Simulation summary

## α-cristobalite SiO2(101) with 4.9 single silanols per nm², reaction O-V(NMe2)3* + H2O → O-V(NMe2)2(OH)* + HNMe2 (co-reactant's ligand exchange; following O-H* + V(NMe2)4 → O-V(NMe2)3* + HNMe2; the grafted V is bonded to one O of the surface), 1.63 nm² cell
transition-state theory on ωB97M-V//r²SCAN+rVV10 results
remark: r2SCAN+rVV10 missed its lab check on barriers; the reference surface isn't in its lowest form; the reference surface relaxed to a lower form
log₁₀ of the first-order rate constant for reaction from the adsorbed state, in s⁻¹, at 300 °C: 9.4
log₁₀ of the first-order rate constant for reaction from the adsorbed state, in s⁻¹, at 400 °C: 9.8